{"formula": "silicon diffusing along a symmetric Σ3 (112)[1-10] tilt grain boundary in BCC tungsten", "xc": "RPBE", "remark": "the same calculation in r2SCAN missed its lab check", "E_m(Si_W–V_W) along [1-10] [eV]": 1.96, "E_m(Si_W–V_W) along [11-1] [eV]": 1.88}